formula  case  functional  remark  result
a-GaZnO (Ga:Zn = 5:1)  102 O atoms, defect-free quenched configuration #3  LAK on r2SCAN geometries  such values missed their lab check; a learned potential made the glass  average absolute nuclear quadrupole coupling constant C_Q of ¹⁷O across all sites 4.58 MHz; average magnitude of C_Q(¹⁷O) for the 3 O atoms bonded to 2 metals 4.80 MHz; average magnitude of C_Q(¹⁷O) for the 84 O atoms bonded to 3 metals 4.86 MHz; average magnitude of C_Q(¹⁷O) for the 15 O atoms bonded to 4 metals 2.96 MHz
a-InZnO (In:Zn = 5:1)  102 O atoms, defect-free quenched configuration #6  r2SCAN with semicore states  such values missed their lab check; a learned potential made the glass  average absolute nuclear quadrupole coupling constant C_Q of ¹⁷O across all sites 2.84 MHz; average magnitude of C_Q(¹⁷O) for the 28 O atoms bonded to 3 metals 4.05 MHz; average magnitude of C_Q(¹⁷O) for the 74 O atoms bonded to 4 metals 2.38 MHz